DFT (r2SCAN) gives monoclinic PtRh₅Hf₄ (C2/m) an elastic constant (C46) of -7.9 GPa. DFT (r2SCAN) predicts that hexagonal GaIn₂Mg₆ (P-62m) has an elastic constant (C11) of 87.1 GPa, an elastic constant (C12) of 31.9 GPa, an elastic constant (C13) of 35.5 GPa, an elastic constant (C33) of 55.8 GPa and an elastic constant (C44) of 20.0 GPa. DFT (r2SCAN) predicts that orthorhombic Ru₆Ti₅Zr (Immm) has an elastic constant (C44) of 87.4 GPa, an elastic constant (C55) of 156 GPa and an elastic constant (C66) of 87.5 GPa. r2SCAN+rVV10 gives K2CoSe2 (Ibam) an elastic constant (C11) of 41.7 GPa, an elastic constant (C12) of 19.2 GPa, an elastic constant (C13) of 17.2 GPa, an elastic constant (C22) of 51.3 GPa, an elastic constant (C23) of 11.1 GPa and an elastic constant (C33) of 56.7 GPa. DFT (r2SCAN) predicts that monoclinic AgZrO₅P (C2/c) has an elastic constant (C11) of 101 GPa, an elastic constant (C12) of 80.0 GPa, an elastic constant (C13) of 46.5 GPa, an elastic constant (C22) of 258 GPa, an elastic constant (C23) of 98.2 GPa and an elastic constant (C33) of 165 GPa. DFT (r2SCAN) gives BiIr2O6 (P-31m) an elastic constant (C11) of 265 GPa, an elastic constant (C12) of 151 GPa, an elastic constant (C13) of 113 GPa, an elastic constant (C33) of 140 GPa, an elastic constant (C44) of 78.4 GPa and an elastic constant (C15) of 5.8 GPa. DFT (r2SCAN) gives half-Heusler IrNbGe an elastic constant (C11) of 290 GPa, an elastic constant (C12) of 163 GPa and an elastic constant (C44) of 102 GPa. DFT (r2SCAN) gives monoclinic Ti₅HfN₅ (C2/m) an elastic constant (C44) of 135 GPa, an elastic constant (C55) of 156 GPa, an elastic constant (C66) of 128 GPa, an elastic constant (C15) of -15.2 GPa, an elastic constant (C25) of 7.1 GPa and an elastic constant (C35) of 13.2 GPa.